compound & space group & case & functional & remark & surface energy [J/m^2] & experiment \\
\hline
(100) intermetallic Ag2NiSn surface & P4/nmm, #129 & 8.3 Å thick layer & LDA & doubtful: it includes the strain energy of another functional's geometry & 1.23 & - \\
(100) scandium orthotantalate surface & Cmmm, #65 & 13.3 Å thick layer & PET-OMAD-S (machine-learned potential) & - & 1.81 & - \\
(100) Cd5Se2Te3 surface & I-4m2, #119 & 4.5 Å thick layer & PBEsol+D3 & doubtful: it includes the strain energy of another functional's geometry & 0.41 & - \\
titanium(IV) oxide(B) & - & (001)-oriented surface, 6.3 Å thick layer & PET-MAD-S 1.6+D3(BJ) (machine-learned potential) & - & 0.75 & TiO2 (rutile, P42/mnm): mean surface energy = 2.2 J/m² (surface enthalpy) \\
nickel cobalt oxide (NiCoO2) & R-3m, #166 & (11-20)-oriented surface, 7.0 Å thick layer & PBE & doubtful: it includes the strain energy of another functional's geometry & 1.32 & - \\
scandium indium nitride (Sc3In2N5) & C2/m, #12 & (100)-oriented surface, 13.8 Å thick layer & PBEsol & - & 2.45 & - \\
(010) intermetallic Al2Cu surface & Cmcm, #63 & 17.5 Å thick layer & PBE+D3 & doubtful: it includes the strain energy of another functional's geometry & 1.54 & - \\
magnesium zinc oxide (MgZnO2) & Cm, #8 & (010)-oriented surface, 8.3 Å thick layer & rigid-ion Morse (force field) & - & 1.27 & - \\
(110) cobalt monogermanide surface & Pm-3m, #221 & 6.1 Å thick layer & PBEsol & - & 0.85 & - \\
(0001) yttrium sesquioxide surface & R-3c, #167 & 15.2 Å thick layer & LDA & doubtful: it includes the strain energy of another functional's geometry & 1.66 & Y2O3 (cubic, Ia-3): mean surface energy = 1.66 J/m² (surface enthalpy) \\
Si2CGe & R3m & (11-20) surface, 3.6 Å film & revPBE+D3(BJ) & doubtful: it includes the strain energy of another functional's geometry & 1.16 & - \\
Zr2Si & I4/mcm & (101) surface, 6.2 Å film & SevenNet-l3i5 (machine-learned potential) & - & 1.73 & - \\
(100) yttrium nickel borocarbide surface & I4/mmm, #139 & 3.5 Å thick layer & PBE & doubtful: it includes the strain energy of another functional's geometry & 2.29 & - \\
sodium barium phosphide (NaBaP) & P-62m, #189 & (10-10)-oriented surface, 13.6 Å thick layer & PW91 & - & 0.66 & - \\
(11-20) silver cobaltite surface & R-3m, #166 & 8.5 Å thick layer & PET-OMAD-S (machine-learned potential) & - & 1.54 & - \\
Ge5Si2C & P3m1 & (11-20) surface, 7.5 Å film & PBEsol & - & 0.54 & - \\
gallium aluminum nitride (GaAl2N3) & Imm2, #44 & (010)-oriented surface, 4.7 Å thick layer & MACE-MPA-0+D3(BJ) (machine-learned potential) & - & 2.66 & - \\
magnesium copper tin antimonide (Mg2Cu2SnSb) & Pmn2_1, #31 & (100)-oriented surface, 8.7 Å thick layer & PBEsol & - & 0.97 & - \\
(110) B1 cadmium monosulfide surface & - & 13.3 Å thick layer & r2SCAN & doubtful: it includes the strain energy of another functional's geometry & 0.76 & - \\
zinc-blende AlP & F-43m & (110) surface, 7.8 Å film & r2SCAN & doubtful: it includes the strain energy of another functional's geometry & 1.03 & - \\
AgAl3 & P-6m2 & (11-20) surface, 13.0 Å film & PBEsol & - & 1.12 & - \\
ruthenium silicide (Ru2Si) & Pnma, #62 & (001)-oriented surface, 11.1 Å thick layer & PBE & doubtful: it includes the strain energy of another functional's geometry & 2.46 & - \\
(010) AsIn3PSb surface & Cm, #8 & 8.9 Å thick layer & optB86b-vdW & doubtful: it includes the strain energy of another functional's geometry & 0.58 & - \\
titanium niobium nitride (TiNbN2) & I4_1/amd, #141 & (001)-oriented surface, 6.4 Å thick layer & PBEsol & - & 1.48 & - \\